Simulation summary

WC predicts that Mo3Co2Ni (P-6m2) (fixed Mo3Ru2Ni cell) has a D(E) averaged from about 0.2 eV below to about 0.2 eV above E_F of 1.127 states/eV per atom, a spin polarisation near the Fermi level of -10.08 % and a largest single-site spin moment (m_max) of 0.717 μB.
HSE06 predicts that GdI3O9 (P21/c) has a largest single-site spin moment (m_max) of 6.946 μB.